Simulation summary

According to DFT (r2SCAN), Mn2SnSb [No. 62] has a magnetic moment of 1.7 μB/atom.